Computed values

Calculations on Na2Mg2GeSe [Pmm2] with r2SCAN yield a density of states within about 0.2 eV of the Fermi level of 0.205 states/eV per atom.